Compound, Case, Functional, Remark, ΔG‡ for Sn-O bond cleavage via TS3 measured from the separated reactants at 25 °C [kJ/mol]
HF-mediated Sn–O bond scission in the SnO2 model cluster Sn(OH)3-OSn(OH)3 in water, "6 additional explicit waters, etchant concentration 1 mol/L, via initial coordination of the entering group to the metal", ωB97M-V/C-PCM//B3LYP-D4, "this method missed its lab check; the vibrations don't confirm a saddle; includes the metal's uptake of water; the metal may hold too few waters; forms with a further bridge, which can be much lower, were left out", -103.5